compound, space group, system, functional, ballistic conductance per area (across the (001) plane) [×10¹⁵ S/m²], ballistic conductance per area (across the (100) plane) [×10¹⁵ S/m²], ballistic conductance per area (across the (110) plane) [×10¹⁵ S/m²], ballistic conductance per area (across the (101) plane) [×10¹⁵ S/m²], ballistic conductance per area (across the (111) plane) [×10¹⁵ S/m²]
tetragonal Ca1 Cu2 Si2, "I4/mmm, No. 139", r2SCAN structure, PBEsol, 0.692, 0.563, 0.559, 0.595, 0.574